| formula | symmetry | system | theory | formation enthalpy [eV per atom] | expt. |
|---|---|---|---|---|---|
| LaCeO2 | R-3m | - | r²SCAN | -3.07 | - |
| RuSeTe | R$\bar{3}$ | spin-restricted | r2SCAN+rVV10 | -0.43 | - |
| Mg$_{11}$Mo$_{12}$O$_{48}$ | P$\bar{1}$ | - | r2SCAN+U | -2.28 | - |
| MnAl12 | Im-3 | - | r²SCAN | -0.07 | - |
| Cd$_{4}$S$_{7}$Zn$_{4}$ | F$\bar{4}$3m | - | r²SCAN | -0.79 | - |
| K$_{3}$Nb$_{2}$O$_{9}$Ta | P$\bar{3}$ | - | HSE | -2.64 | - |
| Be$_{7}$C$_{2}$N$_{2}$ | P$\bar{4}$m2 | - | r²SCAN | -0.65 | - |
| In$_{17}$Li$_{3}$N$_{18}$ | Pm | - | r²SCAN | -0.13 | - |
| CaLaRu$_{4}$Si$_{4}$ | P4/mmm | - | r²SCAN | -0.86 | - |
| LuO$_{9}$Ta$_{3}$ | Pmc2$_{1}$ | - | r²SCAN | -3.27 | - |
| BiO$_{3}$Sr | R$\bar{3}$ | - | r²SCAN | -1.97 | - |
| Ag$_{3}$F$_{6}$In | R$\bar{3}$ | - | r2SCAN+rVV10 | -1.82 | - |
| K2VSbSe2S3 | Ama2 | - | r2SCAN+rVV10 | -0.97 | - |
| monoclinic O$_{3}$Y$_{2}$ | - | - | r2SCAN0 | -3.89 | O3Y2 (Ia-3): formation enthalpy -1908.5 kJ/mol |
| BaKO$_{12}$SrTi$_{4}$Y | Amm2 | - | HSE | -3.20 | - |
| Ge$_{8}$IrPd$_{21}$Te$_{6}$ | Cm | - | r²SCAN | -0.43 | - |
| MnCo5Ga6 | Immm | - | r²SCAN | -0.17 | - |
| As$_{7}$Ir$_{6}$Li$_{6}$Na$_{2}$ | P$\bar{6}$ | - | r2SCAN+rVV10 | -0.45 | - |
| As$_{2}$Hf$_{3}$Si$_{3}$Te | C2/m | - | r²SCAN | -0.73 | - |
| Fe$_{6}$MoSn$_{4}$ | I4/mmm | - | r²SCAN | 0.21 | - |
| CaO$_{2}$Sc | R$\bar{3}$m | - | r²SCAN | -3.14 | - |
| BaSiO3 | P212121 | - | r²SCAN | -3.23 | formation enthalpy -1610 kJ/mol |
| GeO$_{8}$SiZn$_{4}$ | F$\bar{4}$3m | - | r²SCAN | -1.93 | - |
| AsOsP | Pmn2$_{1}$ | - | r2SCANh | -0.50 | - |
| AlO$_{4}$Sb | P2$_{1}$2$_{1}$2 | - | r2SCAN+rVV10 | -2.35 | - |
| Hg5(SO4)S4 | P1 | - | r2SCAN+rVV10 | -0.66 | - |
| LiNaO | P6$_{3}$/mmc | - | r²SCAN | -1.61 | - |
| RuTe$_{4}$Zr | P2$_{1}$/m | - | r²SCAN | -0.60 | - |
| Ga$_{8}$Ge$_{8}$Hf$_{7}$W | Pm | - | r²SCAN | -0.41 | - |
| TlTaF6 | Ia-3 | - | r²SCAN | -3.20 | - |
| FePZr | Pnma | - | r²SCAN | -1.01 | - |
| Li2HgGeTe4 | I-42m, no. 121 | - | r2SCAN+rVV10 | -0.49 | - |